DFT results

gaseous Ge(tfac)2, tfac: trifluoroacetylacetonato
functional: PBE0-D3(BJ)
shortest Ge–O bond distance between the central atom and a ligand: 1.953 angstrom
upper end of the range of central Ge to ligand O distances: 2.190 angstrom
central Ge atomic charge from intrinsic atomic orbitals: 0.87 e
QTAIM atomic charge q(Ge) at the central atom: 1.43 e

3-atom W cluster on bare bixbyite In2O3(111), most stable structure found, including reactions with the surface
functional: r2SCAN+rVV10
remark: may include a change of the surface itself; it reacts with the surface, and a lower structure may well be missing
closest W···W contact within the cluster: 2.52 angstrom
shortest adsorbate–O(surface) distance: 1.70 angstrom
cluster charge by Bader (QTAIM) partitioning: 4.10 e
Hirshfeld-partitioned net spin moment on the supported cluster: 0.0 μB
cluster–support adhesion energy, E_adh (gas-phase cluster fixed in the adsorbed geometry as reference, positive for binding): 15.53 eV